YFeCoB$_2$ in #119
functional: r²SCAN
D(E$_F$): 0.22 per eV per atom

Mg$_3$Pd$_2$Pt$_2$ in #12
functional: r²SCAN
D(E$_F$): 0.37 per eV per atom